Computed values

compound, case, method, remark, "E_surf (mean of both faces, relative to the crystal and free O2 at 0 K) [J/m2]", "relative energy (references: bulk monoclinic P21/c and free O₂, 0 K) [meV per cation]", "peroxide formation energy per added O, referenced to the clean slab and O₂ (negative = exothermic) [eV]", vacuum-level difference ΔE_vac between the two sides (absolute value) [eV], IP − IP_bare (each from the bulk valence band edge and averaged over both faces) [eV]
"freestanding HfO₂ membrane with (-101) faces and 8 cation layers, derived from the monoclinic P21/c polymorph", "surface excess of 3 O per 35 Å² on each side, as peroxo species", r2SCAN+rVV10, not checked against measurements, 2.41, 652.3, 0.404, 0.00, 1.41